When Ti3Zn (space group P63/mmc, #194) is calculated with HSE06, the average DOS within approximately ±0.2 eV of the Fermi level is 0.972 states/eV per atom. When InAl3N2P2 (space group Cm) is calculated with optB88-vdW, the average DOS within approximately ±0.2 eV of the Fermi level is 0.049 states/eV per atom. When L12 Ag3Mg is calculated with r2SCAN, the average DOS within approximately ±0.2 eV of the Fermi level is 0.276 states/eV per atom. When Au2PdIn (space group I4/mmm, #139) is calculated with PBEsol, the cell volume per atom is 17.1 Å^3/atom.